DFT results

Within HSE06//r2SCAN+rVV10, initially clean In0.5Ga0.5As(110) after adsorption of 5.5 Cl atoms per nm² (A = 1.46 nm² per surface cell) (remark: a rebuilt layer, which a real surface needn't reach; r2SCAN+rVV10 missed its lab check on level shifts; the alloy is an ordered stand-in) is found to have a HOMO level of the slab relative to vacuum of -6.98 eV and a lowest empty electronic level of the slab, measured from vacuum of -5.41 eV.
Within LC-ωPBE-D3(BJ)/SMD//B3LYP-D4 with no outer waters, the aqueous conversion of [Ce(C4H4O5)(H2O)6]⁺ (tricapped trigonal prismatic, doublet, ligand bound by 1 alcohol OH and 2 carboxyl O, protonated at coordinated alcohol O) to [Ce(C4H4O5)(H2O)6]⁺ (square antiprismatic, doublet, ligand bound by 2 carboxyl O, protonated at alcohol O) (ligand, in any protonation state: L-malate) (remark: not checked against measurements) is found to have a standard ΔG at 25 °C of 9.7 kJ mol⁻¹.
Within LAK on r2SCAN geometries, an In atom (bonded to 5 O and 1 H; to 6 O without the defect; 2.36 Å from the defect) at an O vacancy holding one H (charge +1; as H on metal; the missing O was bonded to 3 In and 1 Ga; nearest metals In at 2.0 Å, In at 2.4 Å, Ga at 2.5 Å, In at 2.6 Å and In at 2.8 Å) in amorphous indium gallium oxide with an atomic In:Ga ratio of 3:1 (remark: such values missed their lab check, which had only other elements; a learned potential made the glass; includes a lasting rearrangement of the glass) is found to have a ¹¹⁵In nuclear quadrupole coupling constant (C_Q) of 243 MHz.
Within rev-vdW-DF2, Al(CH3)2 on Al/Ni-terminated NiAl(110) with 22.4 preadsorbed Ni atoms per nm² (lateral cell area: 0.94 nm²) (remark: an adsorbed state may be short-lived) is found to have a d_min(Al–Ni), adsorbate Al to surface Ni of 2.44 Å, a d_min(C–Ni), adsorbate C to surface Ni of 2.02 Å, a longest Al-C bond length in the adsorbate of 2.23 Å and a longest C-H bond length in the adsorbate of 1.11 Å.
Within HSE06, interstitial O in amorphous Ga-Zn oxide (Ga:Zn = 5:1) (mean over sites, Fermi level at the conduction band minimum, against ½O2) (remark: a learned potential made the glass; not checked against measurements, and a related check on crystals missed) is found to have a formation energy in charge state 0 of 1.18 eV and a formation energy in charge state -2 of -2.19 eV.
The Gd_Ta defect in ferroelectric LiTaO3 in R3c was studied in r2SCAN with HSE06 band edges, where its ZPL of the conduction-band-to-defect transition (initial charge state +2) equals 3.94 eV, its relaxation energy for electron capture in charge state +2 equals 3.34 eV, its average phonon energy for electron capture in charge state +2 equals 46 meV, its S (Huang–Rhys, lower bound) for e⁻ capture at q = +2 equals 73.0 and its classical energy barrier to non-radiative electron capture by the defect in charge state +2 equals 0.03 eV.
Within HSE06, the S_N-F_N complex in wurtzite GaN (spin magnetic moments of 0 and 1 μB in charge states +3 and +2, respectively, metastable in charge state +3) (remark: one charge is never the lowest (negative U); the pair isn't bound at some charges; one vibration describes it poorly; such barriers missed their lab check, and real ones can be far lower) is found to have an E_b,p (classical, CC diagram, q = +2 before capture) of 0.10 eV.
Within ωB97X-D3(BJ), the gas-phase conversion of GeH4 to GeH3OCH2CH3 via protonolysis by CH3CH2OH with release of H2 is found to have a distance between the Ge and H atoms of the reacting bond in the first reactant of 1.53 Å, a Mayer bond order of the first reactant's reacting germanium–hydrogen bond of 0.96, a Hirshfeld charge of Ge in the first reactant of 0.24 e, a R_H–O (reacting bond in reactant 2) of 0.96 Å and a H–O Mayer bond order in the second reactant (reacting bond) of 0.98.
A C atom (in C2H6N; bonded to 3 H and N; one of 2 alike) of reacted SiMe3(NMe2) (split into C3H9Si (on O) and C3H9N (with CH3 from the slab, with no bond to the surface)) on α-cristobalite SiO2(101) with a surface OCH3 density of 4.9 nm⁻² (adsorbed at a surface density of 0.61 × 10¹⁴ per cm²) was studied in HSE06 ΔSCF on r2SCAN+rVV10 geometries (remark: its lab check passed, but had no case like this; other products may be lower), where its C 1s binding energy (referenced to the vacuum level of the adsorbate-free surface, calibrated to one measured line) equals 290.16 eV.
Within harmonic transition-state theory on r2SCAN+rVV10//rev-vdW-DF2, the elementary step Si3H8(ads) + I(ads) → SiH3SiH2SiH2(ads) + HI(ads) on ScSi(010) (Sc/Si termination, axes c < a < b) (remark: the same calculation in rev-vdW-DF2 missed its lab check on barriers; the path's real top is probably higher; only an estimate, as no saddle converged) is found to have a 200 °C forward rate constant per site at unit coverages, log10(k/s⁻¹) of -15.9, a 300 °C forward rate constant per site at unit coverages, log10(k/s⁻¹) of -10.7 and a 400 °C forward rate constant per site at unit coverages, log10(k/s⁻¹) of -7.1.
Within ωB97X-D3(BJ), the gas-phase conversion of TiI4 to Ti(PH2)I3 via protonolysis by PH3 with release of HI is found to have a molar reaction entropy Δ_rS at T = 298 K and p = 1 bar of 25.7 J/(mol K) and a zero-point energy difference (products minus reactants) of -7.2 kJ mol⁻¹.
A Ga atom (bonded to 5 O; 3.47 Å from the defect) at an O vacancy (charge 0; the missing O was bonded to 2 In and 1 Ga; nearest metals Ga at 1.6 Å, In at 2.0 Å, In at 2.6 Å, In at 3.1 Å and In at 3.4 Å) in amorphous indium gallium oxide with an atomic In:Ga ratio of 2:1 was studied in HSE06 on r2SCAN geometries (remark: such values missed their lab check; a learned potential made the glass), where its gallium-71 quadrupolar coupling C_Q equals -10.4 MHz.
HfH(NH2)F on Hf/N-terminated HfN(100) was studied in r2SCAN+rVV10//rev-vdW-DF2 (remark: the same calculation in rev-vdW-DF2 missed its lab check), where its formation energy taking Hf(s), HF(g), NH3(g) and H2(g) as the reference states equals -4.50 eV.
Within ωB97X-D3(BJ), the complex between the products Rh(CH2CHCH2)2(CH3S) and CH3CHCH2 of the gas-phase Rh(CH2CHCH2)3 + CH3SH protolysis (2S+1 = 1) is found to have a distance between the H and C atoms that become bonded in the reaction of 1.10 Å and a Mayer bond order for the hydrogen–carbon bond established in the course of the reaction of 0.96.
Within transition-state theory with Eckart tunneling on PW6B95-D3(BJ)//ωB97X-D3(BJ), the gas-phase conversion of Nb(CH3)3Cl2 to Nb(CH3)2Cl2I via protonolysis by HI with release of CH4 (remark: the same calculation in ωB97M-V missed its lab check on rates) is found to have a log10 of the high-pressure-limit rate constant (cm³ molecule⁻¹ s⁻¹) at 100 °C of -18.7, a log10 of the high-pressure-limit rate constant (cm³ molecule⁻¹ s⁻¹) at 200 °C of -17.6, a log10 of the high-pressure-limit rate constant (cm³ molecule⁻¹ s⁻¹) at 300 °C of -16.8 and a log10 of the high-pressure-limit rate constant (cm³ molecule⁻¹ s⁻¹) at 400 °C of -16.3.
subsurface interstitial S under the Al/Ru-terminated RuAl(110) surface (1.3 S atoms/nm², most stable site 2.15 to 4.3 Å deep) was studied in BEEF-vdW on rescaled rev-vdW-DF2 geometries (remark: the same calculation in rev-vdW-DF2 missed its lab check on pure metals; metastable, as a structure with a displaced host atom lies lower), where its energy change on absorbing S from H2S(g) and releasing H2(g) (negative if energetically favourable) equals 2.45 eV and its energy with respect to surface-adsorbed S equals 4.44 eV.
Within rev-vdW-DF2, cleavage of Al(CH3)2Cl* into Al(CH3)2* + Cl* on a D0₂₃ ZrAl3(110) slab terminated by Al is found to have an Al-Cl separation at the saddle point for the dissociating bond of 3.08 Å, a modulus of the imaginary harmonic frequency of the transition structure on a rigid slab of 62 cm-1, a Bader charge on the adsorbate in the transition state (net) of -1.25 e and a ZPE(TS) − ZPE(reactant state) of -0.01 eV.
Within r2SCAN on HSE06 geometries, the La_Al-C_O complex in alpha-Al2O3 (charge -1, spin 1/2, about C1 symmetry, nucleus: Al with 5 O at 1.89 to 2.04 Å and 1 C at 1.96 Å, 1.96 Å from the atom with the most spin) is found to have an e²qQ/h of ²⁷Al of -13.6 MHz and a N↑ − N↓ in the atom's Voronoi cell of 0.003 electrons.
Within RPBE//rev-vdW-DF2, the elementary step HCOOH* → CHOH* + O* on EtCp-covered Rh(111) (1.9 EtCp nm⁻²) (lateral cell area: 1.57 nm²) (remark: not checked against measurements) is found to have a reaction energy at infinite separation of the adsorbed species of -0.13 eV.
Within PBEsol on r2SCAN geometries, the Cr_Al defect in Ti2AlC in P6_3/mmc (remark: not checked against measurements) is found to have a Cr impurity formation energy, referenced to bulk Cr and bulk Al of 2.47 eV.
Within DD-PBE0 on HSE06 geometries, B on Al's site next to interstitial N in wurtzite AlN in P63mc (charge 0, spin 1/2, about Cs symmetry, nucleus: N with 1 N at 1.36 Å and 3 Al at 1.88 to 1.94 Å, 1.36 Å from the atom with the most spin) is found to have an isotropic part of the nitrogen-14 hyperfine tensor of 4.76 MHz, a ¹⁴N anisotropic hyperfine constant b (A∥ = a + 2b) of 13.5 MHz, an e²Qq/h (¹⁴N) of -3.57 MHz and a N↑ − N↓ in the atom's Voronoi cell of 0.242 electrons.
The etch step (*Si)2(*SiCl)SiCl + ClF(g) → (*Si)2SiClF + *SiCl2 (ClF breaking the Si-Si dimer bond) on Cl-Si(100) surface (2×1, 1 Cl on each dimer atom) (1.18 nm² slab model) was studied in r2SCAN+rVV10, where its Δμ_⊥ per cell (initial surface → TS, outward positive) equals -0.08 e Å, its net charge on the reacting F atom at the transition state from Hirshfeld population analysis equals -0.10 e and its net charge on the reacting Cl atom at the transition state from Hirshfeld population analysis equals 0.10 e.
SiCl3N(CH3)2* dissociation to SiCl2N(CH3)2* and Cl* on NiSi(010) with mixed Ni/Si termination (indexed with b < a < c) was studied in harmonic transition-state theory on optB88-vdW//rev-vdW-DF2 (remark: the same calculation in rev-vdW-DF2 missed its lab check on barriers), where its log10 of the forward rate coefficient in s⁻¹ at 200 °C equals 8.0, its log10 of the forward rate coefficient in s⁻¹ at 300 °C equals 8.6, its log10 of the forward rate coefficient in s⁻¹ at 400 °C equals 8.9, its log10 k_b (s⁻¹ per site, unit coverages) at 300 °C equals -1.7 and its reactive sticking coefficient at 300 °C (log10) equals -2.2.
The Y_Zr-Sc_Zr complex in baddeleyite (ZrO2) (charge -1, spin 1/2, about C1 symmetry, nucleus: O with 3 Zr at 2.06 to 2.18 Å, 2.68 Å from the atom with the most spin) was studied in r2SCAN on HSE06 geometries (remark: this charge is never the stable one), where its ¹⁷O quadrupolar coupling constant C_Q equals 1.03 MHz and its N↑ − N↓ in the atom's Voronoi cell equals 0.074 electrons.
MgZnO2 (Pmc21) with Zr on 3.12% of the Mg sites (6.6×10²⁰ cm⁻³) (ordered alloy, periodic array of neutral dopants, at the undoped r2SCAN lattice, no spin-orbit coupling) was studied in TASK on r2SCAN geometries (remark: not checked against measurements), where its rigid-band E_F − E_CBM of the pure host at equal electron concentration equals 1.021 eV and its Fermi-level DOS of the undoped crystal in the rigid-band approximation (RBA) at the same electron density n equals 2.3e+21 per eV per cm³.
Within HSE06, the Ti_Mg-Al_Mg complex in rock-salt MgO (charge +1, spin 1, about C2v symmetry, nucleus: Ti with 6 O at 2.14 to 2.17 Å, part of the defect and with the most spin) is found to have a N↑ − N↓ in the atom's Voronoi cell of 1.672 electrons, an integrated s spin density inside the atomic PAW sphere of 0.010 electrons, an atomic p spin population ρ_p (PAW sphere) of 0.011 electrons and a N_d↑ − N_d↓ in the atom's PAW sphere of 1.580 electrons.
Within r²SCAN, Si substituting for Al at the coincidence interface of Al3Sc(111) with Si-terminated 3C-SiC(111) (one solute per 1.16 nm² of interface, lattice-matched at 4:13 surface cells with a 13.9° twist, mismatch strain of 4.1% and 4.1% taken up by SiC) (remark: not checked against measurements; an idealized interface, with no sites tried inside the SiC; the conductor would break within itself first; includes a transfer of charge that parted faces wouldn't have) is found to have a solute energy on the SiC fracture surface minus that on a substitutional site in bulk Al3Sc of 0.15 eV.
Within r2SCAN+rVV10, the ligand transfer F* + TiCl4 → Cl* + TiFCl3, which hands Cl to the added Al atom (originally bonded to 5 F; already with 1 Cl in place of as many F) on α-AlF3 (01-12) surface with one additional AlF3 unit on it (A = 1.92 nm² per surface cell) (remark: not checked against measurements) is found to have an initial-state adsorption energy E_ads (negative values indicate binding) of -1.65 eV, a net reaction energy including product desorption, relative to the separated reactants of 0.35 eV, a ΔE from separated reactants to adsorbed products, prior to desorption of -1.51 eV and an E_des(product) of 1.87 eV.
aluminum substituted for silicon at the coincidence interface between silicon-terminated CoSi2(111) and nitrogen-terminated WC-structured TaN(0001) (lowest-energy site, one solute atom per 0.86 nm², 7:12 surface unit cell match, twist angle 10.9°, TaN strain -2.2% and -2.2%) was studied in r²SCAN (remark: an idealized interface, with no sites tried inside the TaN; a lower structure may exist; the clean interface may be only metastable), where its solute-to-nearest-N distance for the Al solute equals 1.83 Å, its solute-to-nearest-Co distance for the Al solute equals 2.31 Å, its QTAIM charge of the Al solute equals 2.42 e, its Hirshfeld spin moment of the Al solute equals 0.00 Bohr magnetons and its Voronoi polyhedral volume of the Al solute atom equals 10.2 Å^3.
WOF3 adsorbed on Si-terminated tetragonal WSi2(112) precovered with 12.1 O per nm² (1.24 nm² cell) was studied in rev-vdW-DF2 (remark: this method missed its lab check on clean surfaces; the surface itself rearranges; the layer rearranges into a higher form than its reference, and a lower one may exist; an adsorbed state may be short-lived; may include a further rebuilding of the surface), where its coverage-induced change in adsorption energy from the clean surface (positive if weaker) equals 1.61 eV.
A Si atom (bonded to 3 O at 1.61 to 1.66 Å and 1 Si at 2.50 Å; 1.2 Å from the defect's centre; 2.5 Å into the amorphous SiO2 from the Si0.5Ge0.5/SiO2 interface at the channel's upper face) at an O vacancy (charge 0; 2.3 Å into the amorphous SiO2 from the Si0.5Ge0.5/SiO2 interface at the channel's upper face) in a stack of HfO2/SiO2 on (001) Si0.5Ge0.5 coherently strained to silicon was studied in HSE06 (remark: one small model of the interface; the alloy is an ordered stand-in), where its IAO atomic charge of silicon in the electronic ground state equals 1.39 e.
the reaction Pt(CH3)2(CO)2* → Pt(CH3)2(CO)* + CO* on Si-terminated PtSi(011) (axes b < a < c) precovered with 17.7 Pt per nm² (lateral cell area: 1.58 nm²) was studied in rev-vdW-DF2 (remark: this method missed its lab check on clean surfaces' barriers), where its saddle-point energy with respect to the gaseous reactant equals -2.39 eV.